Calculated properties

compound	space group	functional	remark	energy of mixing from PoO2 and PoS2 in the Fm-3m structure [meV/atom]
Po2SO3	Pn-3m	r2SCAN	doubtful: the cell and its end members may not have kept one structure	396.0